First-principles data

Formula & System & Theory & Remark & Minimum segregation energy over all sites, relative to the most stable bulk Cu site (negative if bound) [eV] \\
\hline
Co-decorated Σ3(112)/[1-10] STGB in fcc-Cu & solute coverage of 1.6 nm⁻² & r²SCAN & this method missed its lab check; the solute's site lies off the boundary plane & 0.01 \\